| Formula | Space group | Case | Functional | Remark | Result |
|---|---|---|---|---|---|
| FeMn$_{2}$CSn | P4/mmm | at 4 GPa | r2SCAN | doubtful | cell volume per atom 13 Å3/atom |
| MgZnO2 | Pmn21 | - | PBE | - | formation energy per atom -2.0 eV per atom |
| VNbCSi | R3m | on the lattice of TaNbCSi | r2SCAN | - | electronic density of states near the Fermi level (within about 0.2 eV) 0.858 states/eV per atom; average v$_{F}$ 3.565 10⁵ m/s |
| CsPbI$_{2}$Br | Pmmm | started as P21/m | PET-OMAD-S (machine-learned potential) | - | energy relative to the Pmmm phase 0.00 meV/atom |
| HfW2TaO8 | P2/m | - | PBEsol | - | ⟨d⟩ from the Ta site to its 6 NNs 2.056 Å |
| cubic niobium-tin | - | - | LDA | - | electronic density of states near the Fermi level (within about 0.2 eV) 1.537 states/eV per atom |
| SnGeTe2 | - | sheet, +2% biaxial strain in its plane | PET-MAD-S 1.6 (machine-learned potential) | doubtful: it relaxed to a cell whose proportions differ from the given one's by over 8% | frequency of the lowest Γ-point optical mode (negative values denote imaginary frequencies) 50.88 cm⁻¹ |
| ZrMoS$_{4}$ | P$\bar{6}$m2 | -0.8% biaxial strain in the (0001) plane | PBE+D3(BJ) | without LO-TO splitting | highest-frequency Γ mode without LO–TO splitting 431 cm⁻¹ |
| Na$_{6}$SiWO$_{8}$ | P2 | +1% biaxial strain in the (100) plane | PBEsol | - | cell length a 5.254 Å; b-axis length 6.693 Å; c 5.675 Å; crystallographic density D$_{x}$ 4.170 g/cm3; mean nearest-neighbour distance 1.958 Å; minimum first-shell coordination distance d$_{min}$ of W 1.854 Å |
| ordered Hg$_{0.5}$Zn$_{0.5}$S | P3m1 | -3.6% biaxial strain in the (0001) plane | HSE06@PBE | - | calculated band gap E$_{g}$ 1.3 eV |
| LaBiAl$_{2}$O$_{6}$ | P4$_{2}$/mcm | at 12 GPa | HSEsol | doubtful: the step to a band edge, which was taken from another method's bands, may not hold here | calculated smallest valence-to-conduction band gap at the same k-point 4.465 eV |
| Co2FeAl | Fm-3m | +1.5% uniaxial strain along [001], other dimensions held | PBE | - | mean nearest-neighbour distance 2.485 Å; minimum first-shell coordination distance d$_{min}$ of Co 2.485 Å; maximum first-shell bond length around cobalt 2.485 Å |
| ordered W$_{0.6}$Mo$_{0.4}$ | C2/m | +2% biaxial strain in the (010) plane | EAM (force field) | - | strain energy per atom 18.96 meV/atom; avg. in-plane stress (+ = tension) 9.240 GPa |
| TaCrMo$_{2}$N$_{4}$ | P$\bar{6}$m2 | -1.5% uniaxial strain along [11-20] | PET-OMat-S (machine-learned potential) | - | strain energy per atom 3.373 meV/atom; σ (uniaxial, tension positive) -7.401 GPa |
| CoNi$_{4}$Cu$_{5}$ | P$\bar{6}$m2 | +3% biaxial strain in the (0001) plane | PET-OMat-S (machine-learned potential) | - | strain energy per atom 20.50 meV/atom; avg. in-plane stress (+ = tension) 9.130 GPa |
| ZrTiTa4Si12 | P2 | - | r2SCAN | - | ⟨d⟩ from the Ta site to its 10 NNs 2.712 Å |
| ScInAlN$_{3}$ | P3m1 | -1.5% uniaxial strain along [1-100] | PBE | - | calculated smallest valence-to-conduction band gap at the same k-point 2.186 eV |
| KLiNb2Se4 | P-3m1 | - | PBE | - | effective mass of electrons 0.78 m0 |
| Cd2Hg2S3Se | R3m | - | Stillinger-Weber (force field) | without LO-TO splitting | highest-frequency Γ mode without LO–TO splitting 364 cm⁻¹ |
| LaMg$_{2}$Ge$_{2}$ | P$\bar{3}$m1 | on the lattice of LaAl2Ge2 | PBEsol | - | (ρλ)_c 14.46 10⁻¹⁶ Ω m² |
| erbium monosulfide | P6$_{3}$/mmc | - | PBE | - | electronic density of states near the Fermi level (within about 0.2 eV) 2.786 states/eV per atom; average v$_{F}$ 0.682 10⁵ m/s; degree of spin polarisation around E$_{F}$ -89.36 %; highest spin magnetic moment among all atomic sites 2.372 μB; energy difference ΔE vs. the rock salt (B1) structure 73.96 meV/atom |
| HfMoTe4 | P-6m2 | - | rev-vdW-DF2 | - | cell volume per atom 27 Å3/atom |
| Ba2HgB2O6 | R-3m | - | HSE06@PBE | - | calculated band gap E$_{g}$ 3.3 eV |
| Li$_{2}$CdV$_{2}$O$_{7}$ | I4/mmm | - | PBE+U | - | cell length a 3.782 Å; c 17.61 Å |